* Si(111), with one H on each top Si atom, etch step (*Si)Si(OH)3 + H2O(g) → *SiH + Si(OH)4(g) (H2O breaking the last Si-Si back bond), 1.15 nm² cell: transition-state theory on RPBE//r²SCAN+rVV10 (remark: r2SCAN+rVV10 missed its lab check on barriers; the reference surface relaxed to a lower form) log10 of the rate of crossing the barrier in s⁻¹ (from the gas at 1 Torr, per free site, 25 °C) -20.0, log10 of the rate of crossing the barrier in s⁻¹ (from the gas at 1 Torr, per free site, 250 °C) -10.6, log10 of the rate of crossing the barrier in s⁻¹ (from the gas at 1 Torr, per free site, 600 °C) -5.5, log10 of the rate constant of crossing the barrier in s⁻¹ (from the adsorbed state, 25 °C) -11.4
* α-cristobalite SiO2(101) with 4.9 single silanols per nm², reaction Hf-O-H* + TiCl4 → Hf-O-TiCl3* + HCl (next cycle's ligand exchange; following O-H* + HfCl4 → O-HfCl3* + HCl and then O-HfCl3* + H2O → O-HfCl2(OH)* + HCl and then O-HfCl2(OH)* + H2O → O-HfCl(OH)2* + HCl and then O-HfCl(OH)2* + H2O → O-Hf(OH)3* + HCl; the grafted Hf is bonded to one O and one OH of the surface), 1.63 nm² cell: transition-state theory on RPBE//r²SCAN+rVV10 (remark: r2SCAN+rVV10 missed its lab check on barriers; a lower path may exist; other bonds change too; the products lie above the transition state) log10 of the rate of crossing the barrier in s⁻¹ (from the gas at 1 Torr, per free site, 100 °C) -9.2, log10 of the rate of crossing the barrier in s⁻¹ (from the gas at 1 Torr, per free site, 200 °C) -7.1, log10 of the rate of crossing the barrier in s⁻¹ (from the gas at 1 Torr, per free site, 300 °C) -5.7, log10 of the rate of crossing the barrier in s⁻¹ (from the gas at 1 Torr, per free site, 400 °C) -4.7